Within r²SCAN+rVV10, the etch step Br2(g) → Br (on 1 O and 2 Sr) + Br (on 2 Sr) (Br2 breaking its Br-Br bond) on bare tetragonal SrTiO3(001), SrO-ended (1.21 nm² cell) is found to have a Bader charge of the reacting Sr atom at the transition state of 1.63 e and a Bader charge of the reacting O atom at the transition state of -1.06 e.